Computed values

* non-crystalline Al2O3 carrying 7.2 OH per nm² of surface, C atom (bonded to H, C and N; 2.2 Å above the adsorbate-free surface's top heavy atom) of intact adsorbed imidazole, θ = 0.90 nm⁻²: HSE06 ΔSCF on r²SCAN+rVV10 geometries (remark: not checked against measurements; one small patch, and a learned potential made the glass; the surface is metastable, as it has a lower form) core-level C 1s binding-energy shift (relative to C bonded to H, C and N in gaseous imidazole, 1.37 and 1.37 Å from its heavy neighbours) 0.65 eV
* H-covered Ru(0001) (θ = 1 ML, fcc sites), C atom (in C2H2F3O2; bonded to H, 2 O and C) of reacted CF3COOH (turned into C2H2F3O2 (with H from the slab, on Ru)), θ = 0.99 nm⁻²: PBEsol ΔSCF on r²SCAN+rVV10 geometries (remark: not checked against measurements; other products may be lower) core-level C 1s binding-energy shift (relative to C bonded to 2 O and C in gaseous CF3COOH, after adding the adsorbate-free surface's work function) -3.29 eV
* adsorbate-free Ir(111), C atom (in C10H8Ru; bonded to H, 2 C and Ru; C-C 1.42 to 1.43 Å, C-Ru 2.18 Å; one of 4 alike) of reacted RuCp2 (split into C10H8Ru (on Ir) and 2 × H (on Ir)), θ = 0.98 nm⁻²: RPBE ΔSCF on r²SCAN+rVV10 geometries (remark: not checked against measurements; other products may be lower; a charge-transfer final state, so the main line may lie higher) core-level C 1s binding-energy shift (relative to C bonded to H, 2 C and Ru in gaseous RuCp2, after adding the adsorbate-free surface's work function) 0.45 eV
* amorphous SiO2 with 4.1 Si-CH3 per nm², C atom (in C4H10Al; bonded to 2 H, C and Al; one of 2 alike) of reacted AlEt3 (split into C4H10Al (on O) and C2H5 (on Si)), coverage 0.69 per nm²: r²SCAN ΔSCF on r²SCAN+rVV10 geometries (remark: not checked against measurements; one small patch, and a learned potential made the glass; other products may be lower) core-level C 1s binding-energy shift (relative to C bonded to 2 H, C and Al in gaseous AlEt3) -0.27 eV, initial-state part of the C 1s shift (relative to C bonded to 2 H, C and Al in gaseous AlEt3) 0.37 eV, final-state (screening) part of the C 1s shift (relative to C bonded to 2 H, C and Al in gaseous AlEt3) -0.64 eV
* clean (110) surface of RuAl, C atom (bonded to 3 H and N) of intact adsorbed MeNH2, θ = 1.00 nm⁻²: r²SCAN ΔSCF on r²SCAN+rVV10 geometries (remark: not checked against measurements) core-level C 1s binding-energy shift (relative to C bonded to 3 H and N in gaseous MeNH2, after adding the adsorbate-free surface's work function) -0.85 eV, initial-state part of the C 1s shift (relative to C bonded to 3 H and N in gaseous MeNH2, after adding the adsorbate-free surface's work function) 1.54 eV, final-state (screening) part of the C 1s shift (relative to C bonded to 3 H and N in gaseous MeNH2, after adding the adsorbate-free surface's work function) -2.39 eV
* 2×1-reconstructed Si(100) slab with both atoms of every dimer singly F-terminated, C atom (bonded to 3 H and Si; one of 3 alike) of intact adsorbed SiMe3(NMe2), θ = 0.85 nm⁻²: PBEsol ΔSCF on r²SCAN+rVV10 geometries (remark: not checked against measurements) core-level C 1s binding-energy shift (relative to C bonded to 3 H and Si in gaseous SiMe3(NMe2)) 0.57 eV
* adsorbate-free Cu(111), C atom (bonded to 3 H and Si) of intact adsorbed SiH3Me, θ = 1.14 nm⁻²: r²SCAN ΔSCF on r²SCAN+rVV10 geometries (remark: not checked against measurements) core-level C 1s binding-energy shift (relative to C bonded to 3 H and Si in gaseous SiH3Me, after adding the adsorbate-free surface's work function) -1.56 eV, initial-state part of the C 1s shift (relative to C bonded to 3 H and Si in gaseous SiH3Me, after adding the adsorbate-free surface's work function) 0.75 eV, final-state (screening) part of the C 1s shift (relative to C bonded to 3 H and Si in gaseous SiH3Me, after adding the adsorbate-free surface's work function) -2.31 eV
* non-crystalline InGaZnO4 carrying 6.9 OH per nm² of surface, C atom (bonded to 2 H, C and S) of intact adsorbed EtSH, θ = 0.86 nm⁻²: PBEsol ΔSCF on r²SCAN+rVV10 geometries (remark: not checked against measurements; one small patch, and a learned potential made the glass; the surface is metastable, as it has a lower form) core-level C 1s binding-energy shift (relative to C bonded to 2 H, C and S in gaseous EtSH) -0.88 eV